First-principles data

## Si2N2O (Cmc21), C on N's site, net spin 0 μB at charge +1 and 1 μB at charge 0
HSE06 results
remark: a lower electronic state was found; such energies were too low in their lab check
Eem for electron capture at q = +1 (vertical, if radiative): 5.70 eV
vertical photoionisation energy for hole release from charge state +1: 0.90 eV

## cubic Y₂O₃ (Ia3̄, cubic), vanadium dopant on an yttrium site, Y site, CN = 6 (O), d_avg = 2.28 Å, M = 2 μB (q = 0), 3 μB (q = -1)
HSE06 results
remark: such energies were too low in their lab check
Eem for electron capture at q = 0 (vertical, if radiative): 0.32 eV
vertical excitation energy from the defect level to the CBM, initial charge state -1: 2.88 eV

## monoclinic ZrO₂ (P2₁/c, monoclinic), palladium dopant on a zirconium site (Pd(Zr)), overall spin moment 1 μB when the defect charge is -3, 0 μB when it is -4
DD-r²SCAN results
remark: it has rearranged away from the named sites; a lower electronic state was found; the host also self-traps holes; such values missed their lab check
Eem^vert (h⁺ capture, initial q = -4): 3.16 eV

## monoclinic HfO2 (P21/c), In on Hf's site next to Lu on Hf's site, net spin 1 μB at charge -1 and 0 μB at charge -2, in a metastable form at charge -2
DD-r²SCAN results
remark: one charge is never the lowest (negative U); the pair isn't bound at some charges; such values missed their lab check
Eem for electron capture at q = -1 (vertical, if radiative): 3.76 eV

## wurtzite GaN (P6₃mc, hexagonal), magnesium–lithium defect pair (Mg(Ga)–Li(Ga)), overall spin moment 2 μB when the defect charge is -1, 1 μB when it is -2
HISS results
remark: the pair isn't bound at some charges; such values missed their lab check
Eem for electron capture at q = -1 (vertical, if radiative): 1.75 eV
vertical excitation energy from the defect level to the CBM, initial charge state -2: 3.44 eV
Eem^vert (h⁺ capture, initial q = -2): 0.62 eV
vertical photoionisation energy for hole release from charge state -1: 2.31 eV

## wurtzite AlN (P63mc), P on Al's site, net spin 1 μB at charge +1 and 0 μB at charge 0, in a metastable form at charge +1
HISS results
remark: one charge is never the lowest (negative U); such values missed their lab check
Eem for electron capture at q = +1 (vertical, if radiative): 1.09 eV
vertical excitation energy from the defect level to the CBM, initial charge state 0: 4.52 eV
Eem^vert (h⁺ capture, initial q = 0): 2.10 eV
vertical photoionisation energy for hole release from charge state +1: 5.53 eV

## 4H-SiC (P63mc), P on Si's site next to a vacancy of Si, on the hexagonal site of Si and the quasi-cubic site of Si, net spin 1 μB at charge -2 and 0 μB at charge -3
DD-r²SCAN results
remark: such values missed their lab check
Eem for electron capture at q = -2 (vertical, if radiative): 0.16 eV
vertical excitation energy from the defect level to the CBM, initial charge state -3: 0.99 eV
Eem^vert (h⁺ capture, initial q = -3): 2.52 eV
vertical photoionisation energy for hole release from charge state -2: 3.34 eV

## diamond cubic Si (Fd-3m), Pt on Si's site next to Te on Si's site, net spin 0 μB at charge +2 and 1 μB at charge +1
r2SCAN results
remark: such energies were too low in their lab check
Eem for electron capture at q = +2 (vertical, if radiative): 0.60 eV
vertical photoionisation energy for hole release from charge state +2: 0.17 eV

## 2H-MoS₂ (P6₃/mmc, hexagonal), hydrogen interstitial defect (Hᵢ), overall spin moment 0 μB when the defect charge is +1, 1 μB when it is 0
HISS results
remark: such values missed their lab check
Eem for electron capture at q = +1 (vertical, if radiative): 0.18 eV
vertical excitation energy from the defect level to the CBM, initial charge state 0: 1.21 eV
Eem^vert (h⁺ capture, initial q = 0): 0.12 eV
vertical photoionisation energy for hole release from charge state +1: 1.14 eV

## HfZrO₄ (Pc, monoclinic), hydrogen–tungsten defect pair (Hᵢ–W(Hf)), spin state with total moment 1 μB for defect charge +2 and 2 μB for defect charge +1, metastable form of the defect at charge +1
HSE06 results
remark: the pair isn't bound at some charges; the host also self-traps holes; such energies were too low in their lab check
Eem^vert (h⁺ capture, initial q = +1): 2.37 eV
vertical photoionisation energy for hole release from charge state +2: 4.24 eV

## bixbyite In₂O₃ (Ia3̄, cubic), rhenium dopant on an indium site (Re(In)), In site, CN = 6 (O), d_avg = 2.19 Å, M = 1 μB (q = +3), 2 μB (q = +2)
HISS results
remark: such values missed their lab check
Eem for electron capture at q = +3 (vertical, if radiative): 0.52 eV
vertical excitation energy from the defect level to the CBM, initial charge state +2: 2.80 eV

## alpha-quartz SiO2 (P3221), N on O's site next to interstitial F, net spin 1 μB at charge +1 and 0 μB at charge 0
HSE06 results
remark: such energies were too low in their lab check
Eem for electron capture at q = +1 (vertical, if radiative): 4.52 eV
vertical excitation energy from the defect level to the CBM, initial charge state 0: 7.54 eV
Eem^vert (h⁺ capture, initial q = 0): 0.29 eV
vertical photoionisation energy for hole release from charge state +1: 3.30 eV

## tetragonal SrTiO₃ (I4/mcm, tetragonal), titanium-site vacancy (V(Ti)), spin state with total moment 1 μB for defect charge -1 and 0 μB for defect charge -2, metastable form of the defect at charge -1
HISS results
remark: one charge is never the lowest (negative U); depends on the cell's size; may include a distortion of the host itself; such values missed their lab check
Eem for electron capture at q = -1 (vertical, if radiative): 1.25 eV
vertical photoionisation energy for hole release from charge state -1: 2.81 eV

## C (Fd3̄m, cubic), carbon self-interstitial (Cᵢ), spin state with total moment 1 μB for defect charge -1 and 0 μB for defect charge -2, metastable form of the defect at charge -1
HISS results
remark: such values missed their lab check
Eem for electron capture at q = -1 (vertical, if radiative): 0.44 eV
vertical excitation energy from the defect level to the CBM, initial charge state -2: 0.59 eV
Eem^vert (h⁺ capture, initial q = -2): 5.43 eV
vertical photoionisation energy for hole release from charge state -1: 5.58 eV

## α-Al₂O₃, hydrogen–gallium defect pair (Hᵢ–Ga(Al)), overall spin moment 1 μB when the defect charge is 0, 0 μB when it is -1
r2SCAN results
remark: one charge is never the lowest (negative U); such energies were too low in their lab check
Eem for electron capture at q = 0 (vertical, if radiative): 1.15 eV
vertical excitation energy from the defect level to the CBM, initial charge state -1: 5.37 eV
Eem^vert (h⁺ capture, initial q = -1): 1.78 eV
vertical photoionisation energy for hole release from charge state 0: 6.00 eV

## monoclinic Ga₂O₃, iridium dopant on a gallium site (Ir(Ga)), Ga site, CN = 6 (O), d_avg = 2.00 Å, M = 1 μB (q = +1), 0 μB (q = 0)
r2SCAN results
remark: such energies were too low in their lab check
Eem for electron capture at q = +1 (vertical, if radiative): 0.64 eV
vertical excitation energy from the defect level to the CBM, initial charge state 0: 2.09 eV